Computed values

formula; space group; method; remark; net spin moment [μB per atom]; expt.
SnTi3O8; P2, #3; r²SCAN+rVV10; -; 0.0; -
IrIn32S31; Cm, #8; DFT (r2SCAN); -; 0.0; -
Rh9WTi2; R3m, #160; DFT (r2SCAN); -; 0.0; -
ZrAg2TeO6; R-3, #148; DFT (r2SCAN); -; 0.0; -
RuCoLaGe2; I-4m2, #119; DFT (r2SCAN); -; 0.0; -
Al3Ti2Hf3; P6_3/mcm, #193; DFT (r2SCAN); -; 0.0; -
ThSiO4; I4_1/amd, #141; DFT (r2SCAN); -; 0.0; -
AgTaWO6; Ima2; r²SCAN+U; -; 0.0; -
InSiSe3; P-31m, #162; r²SCAN+rVV10; -; 0.0; -
InBe16Ge15As32; P-4, #81; r²SCANh; -; 0.0; -
Ga2Hf5C3; R-3m, #166; DFT (r2SCAN); -; 0.0; -
Ti4CN; Imma, #74; DFT (r2SCAN); the magnetic order is undecided; 0.1; -
Co23Hf6; Fm-3m, #225; DFT (r2SCAN); -; 1.2; saturation moment per atom 0.523 μB (Th6Mn23 type)
ZnInGaSe4; I-4; r²SCAN+rVV10; -; 0.0; -
CuCrO4; Cmcm; r²SCAN+U+rVV10; -; 0.0; -
Cu2As2O7; C2/c, #15; DFT (r2SCAN); -; 0.0; -